Simulation summary

Formula & Symmetry & Case & Method & Remark & Result \\
\hline
orthorhombic ordered Mg$_{0.5}$Cd$_{0.25}$Zn$_{0.25}$Te & Pmm2, orthorhombic & - & r²SCAN+D3(BJ)-ATM & without LO-TO splitting & highest optical phonon frequency at Γ 270 cm-1 \\
tetragonal Hf$_4$NiSi & I422, tetragonal & - & GGA-PBEsol & - & minimum optical phonon frequency ω$_{min}$ at the Γ point (imaginary modes negative) 53.06 cm-1; basal-plane ρ$_e$-ph at room temperature 126.1 micro-ohm cm; 300 K lattice-scattering resistivity along c 70.95 micro-ohm cm; λ$_e$-ph 0.783; average distance an electron travels between collisions at room temperature 1.662 nm \\
In3Al2SbS6 & C2/m & - & GGA-PBEsol & - & computed bandgap energy 0.00 eV \\
L12 Fe$_3$Ga & Pm-3m, cubic & +2% biaxial strain parallel to (001), zero out-of-plane strain & vdW-DF2 & - & minimum optical phonon frequency ω$_{min}$ at the Γ point (imaginary modes negative) 144.9 cm-1 \\
cubic Mg$_2$AuRh & Fm-3m, cubic & - & r²SCAN+SOC & - & E$_{form}$ -0.57 eV per atom \\
rhombohedral Al2LuO6Y & R-3 & - & GGA-PBEsol & - & minimum optical phonon frequency ω$_{min}$ at the Γ point (imaginary modes negative) 103.8 cm-1; direction-averaged optical dielectric constant 3.602; orientationally averaged refractive index in the long-wavelength limit 1.898; double refraction (n$_e$ − n$_o$) 0.001 \\
trigonal CsK$_2$Br$_3$ & P-3m1, trigonal & - & HSE06+BSE & - & BSE refractive index at 589 nm 1.802 \\
Nb2GaC MAX phase & P63/mmc & +2.4% biaxial strain in the (10-10) plane & CHGNet 0.3.0 (machine-learned potential) & without LO-TO splitting & highest optical phonon frequency at Γ 354 cm-1 \\
HfZrLiZn & P4mm & - & PET-OMat-S (machine-learned potential) & without LO-TO splitting & highest optical phonon frequency at Γ 413 cm-1 \\
orthorhombic BaAuSi & Pmma, orthorhombic & in the SrAuSi lattice & optPBE-vdW & doubtful & DOS within ~0.2 eV of E$_F$ 0.361 states/eV per atom \\
TlGa4AlP6 & P3m1 & - & GGA-PBEsol & without LO-TO splitting & highest optical phonon frequency at Γ 451 cm-1 \\
rhombohedral ordered Zr$_{0.25}$Ti$_{0.75}$S$_2$ & R-3m, rhombohedral & - & PET-OMAD-S (machine-learned potential) & - & average volume per atom 19.5 A^3/atom \\
tetragonal NbAg$_4$ & I4/m, tetragonal & (001) plane strained biaxially by -3% & r²SCAN & - & average volume per atom 16.9 A^3/atom \\
trigonal K$_2$CuIrH$_6$ & P-3m1, trigonal & (0001) plane strained biaxially by +1% & HSE06 & - & minimum optical phonon frequency ω$_{min}$ at the Γ point (imaginary modes negative) -36.18 cm-1 \\
rhombohedral ordered AlAs$_{0.4}$P$_{0.6}$ & R3m, rhombohedral & +1.5% biaxial strain parallel to (0001), zero out-of-plane strain & GGA-PBEsol & - & low-frequency dielectric constant 11.2 \\
tetragonal Zr$_2$CuGe & P4/mmm, tetragonal & - & MACE-MPA-0 (machine-learned potential) & - & single-crystal elastic constant C44 66.61 GPa; Poisson's ratio from the Hill-averaged bulk and shear moduli 0.349; polycrystalline longitudinal elastic wave velocity v$_l$ 4.547 km s⁻¹; isotropic aggregate V$_S$ 2.191 km s⁻¹; elastic-constant Debye temperature T$_D$ 281.0 K \\
rhombohedral Sc$_2$YAlO$_6$ & R-3, rhombohedral & - & LDA & - & effective mass of electrons 1.67 m_0 \\
cubic ZrPdGe & F-43m, cubic & in the TiPdGe lattice & AM05 & - & computed min. direct gap 1.249 eV \\
D019 Ti$_3$Sn & - & - & HSE06 & - & average volume per atom 17.6 A^3/atom \\
trigonal LaZn$_2$Ge$_2$ & P-3m1, trigonal & - & optB88-vdW & - & average volume per atom 22.5 A^3/atom \\
orthorhombic SrPd$_2$Pt$_2$Ag & Imm2, orthorhombic & - & GAM & - & computed bandgap energy 0.00 eV \\
orthorhombic ZrZn$_5$ & Cmmm, orthorhombic & - & HSE06 & - & E$_{form}$ -0.18 eV per atom \\
cubic NaYRuH$_6$ & F-43m, cubic & - & N12 & - & Poisson's ratio from the Hill-averaged bulk and shear moduli 0.223; polycrystalline longitudinal elastic wave velocity v$_l$ 5.523 km s⁻¹; isotropic aggregate V$_S$ 3.299 km s⁻¹; elastic-constant Debye temperature T$_D$ 519.6 K \\
orthorhombic CaYAgSe$_3$ & Cmcm, orthorhombic & - & HSE06 & - & crystallographic density D$_x$ 5.328 g/cm3; avg. NN distance r$_{NN}$ 2.711 Å; lattice parameter a 4.079 Å; cell length b 13.49 Å; unit cell dimension c 10.73 Å; mean Ca-site bond distance (CN = 6) 3.092 Å \\